Calculated properties

- ZnPVO5 (space group C2/c), neutral Zn vacancy, 32-atom cell: SCAN+rVV10 calculated E_gap (HOMO-LUMO) 0.376 eV
- Al4B2As3Sb3 (space group Cm, No. 8), Sb-site Sn (SnSb) (site 2 of 3), site fraction 1/9: DFT-HSE06 calculated E_gap (HOMO-LUMO) 0.000 eV
- GaS (space group R-3m, No. 166), S-site Ge (GeS), site fraction 1/14: DD-r²SCANH calculated E_gap (HOMO-LUMO) 1.389 eV
- In7P4As3 (space group R3m): AM05 calculated E_gap (HOMO-LUMO) 0.047 eV